compound & system & theory & remark & result \\
\hline
amorphous In-Zn oxide (In:Zn = 1:5) & defect-free, quenched sample 3 & LAK ΔSCF on r2SCAN geometries & such values missed their lab check; a learned potential made the glass & change in the mean binding-energy difference O 1s less In 3d (relative to crystalline In2O3) -0.04 eV; change in the mean binding-energy difference O 1s less Zn 2p (relative to crystalline ZnO) -0.41 eV \\
amorphous In-Ga-Zn oxide (In:Ga:Zn = 10:1:1) & defect-free, quenched sample 7 & LAK ΔSCF on r2SCAN geometries & such values missed their lab check; a learned potential made the glass & change in the mean binding-energy difference O 1s less In 3d (relative to crystalline In2O3) -0.02 eV; change in the mean binding-energy difference O 1s less Ga 2p (relative to crystalline β-Ga2O3) -0.36 eV; change in the mean binding-energy difference O 1s less Zn 2p (relative to crystalline ZnO) -0.63 eV \\
amorphous mixed oxide of indium, gallium and zinc in the atomic proportions 2:3:1 & defect-free, quenched sample 3 & HSE06 ΔSCF on r2SCAN geometries & such values missed their lab check; a learned potential made the glass & change in the mean binding-energy difference O 1s less In 3d (relative to crystalline In2O3) 0.19 eV; change in the mean binding-energy difference O 1s less Ga 2p (relative to crystalline β-Ga2O3) -0.23 eV; change in the mean binding-energy difference O 1s less Zn 2p (relative to crystalline ZnO) -0.31 eV \\
a-In$_2$O$_3$ & defect-free, quenched sample 7 & r2SCAN ΔSCF & such values missed their lab check; a learned potential made the glass & change in the mean binding-energy difference O 1s less In 3d (relative to crystalline In2O3) -0.15 eV \\
a-InZnO (In:Zn = 1:3) & defect-free, quenched sample 5 & HSE06 ΔSCF on r2SCAN geometries & such values missed their lab check; a learned potential made the glass & change in the mean binding-energy difference O 1s less In 3d (relative to crystalline In2O3) -0.01 eV; change in the mean binding-energy difference O 1s less Zn 2p (relative to crystalline ZnO) -0.41 eV \\
amorphous mixed oxide of indium, gallium and zinc in the atomic proportions 1:3:6 & defect-free, quenched sample 7 & r2SCAN ΔSCF & such values missed their lab check; a learned potential made the glass & change in the mean binding-energy difference O 1s less In 3d (relative to crystalline In2O3) 0.38 eV; change in the mean binding-energy difference O 1s less Ga 2p (relative to crystalline β-Ga2O3) -0.13 eV; change in the mean binding-energy difference O 1s less Zn 2p (relative to crystalline ZnO) -0.24 eV \\